First-principles data

Within r2SCAN+rVV10, boron oxide (01−11) with a CuZn(110) overlayer (remark: this method failed a lab check: a work of adhesion's change between two substrates) is found to have a reversible work per unit area to separate the interface into two free surfaces of 0.29 J m⁻², an effective work of adhesion min(W_sep, 2γ_metal) of 0.29 J m⁻² and an equilibrium wetting angle θ_eq of 145 deg.
Within r2SCAN+rVV10, RuAl(110) on CaF2(111) (fluorite structure) (remark: this method failed a lab check: a work of adhesion's change between two substrates) is found to have a reversible work per unit area to separate the interface into two free surfaces of 0.45 J m⁻², an effective work of adhesion min(W_sep, 2γ_metal) of 0.45 J m⁻² and an equilibrium wetting angle θ_eq of 146 deg.
Within r2SCAN+rVV10, S-ended Ti2SC(0001) with a lead(111) overlayer is found to have a reversible work per unit area to separate the interface into two free surfaces of 1.08 J m⁻², an effective work of adhesion min(W_sep, 2γ_metal) of 0.93 J m⁻², an equilibrium wetting angle θ_eq of 0 deg and an interlayer distance at the interface of 2.63 Å.
Pm-3m Sc3InN(111) on P-3m1 SrMg2Bi2(0001) was studied in r2SCAN+rVV10 (remark: this method failed a lab check: work of separation), where its work per unit area to separate the interface into two free surfaces equals 1.31 J m⁻².